An H atom (neighbours Ga at 1.67 Å (which has 3 O), Ga at 1.90 Å (2 O); nearest O at 2.66 and 2.75 Å) at an O vacancy holding one H (charge 0; as H on metal; the missing O was bonded to 2 Ga and 1 Zn; nearest metals Ga at 2.1 Å, Ga at 2.5 Å, Zn at 2.7 Å, Ga at 3.4 Å and In at 3.4 Å) in a-InGaZnO4 (low density, 5.24 g/cc) was studied in r2SCAN meta-GGA (remark: a learned potential made the glass; this form is never the stable one in HSE06), where its atomic s spin population ρ_s in the PAW sphere equals 0.013 electrons. A Zn atom (neighbours O at 1.92, 1.98, 2.05 and 2.17 Å; nearest metal Ga at 2.82 Å; 2.34 Å from the defect) at an O vacancy with one H 2.5 Å away (charge 0; as H on metal; the missing O was bonded to 1 Ga and 2 Zn; the metals nearest to the vacant site are Ga at 1.6 Å, Zn at 1.7 Å, Zn at 2.3 Å, Ga at 3.2 Å and Ga at 3.4 Å) in gallium zinc oxide (amorphous, 1 Ga per 1 Zn) was studied in r2SCAN meta-GGA (remark: a learned potential made the glass; this form is never the stable one in HSE06), where its atomic s spin population ρ_s in the PAW sphere equals -0.001 electrons, its p-orbital spin population in the atom's PAW sphere equals 0.000 electrons and its d spin density integrated over the atom's PAW sphere equals 0.004 electrons.